Calculated properties

Within PBEsol, Au diffusion along the Σ5(310)[001] STGB in fcc Rh (remark: the same calculation in r2SCAN missed its lab check) is found to have a vacancy-mediated migration barrier of substitutional Au on Rh sites along [001], as an Au–vacancy pair of 1.46 eV and a vacancy-mediated migration barrier of substitutional Au on Rh sites along [13̄0], as an Au–vacancy pair of 1.43 eV.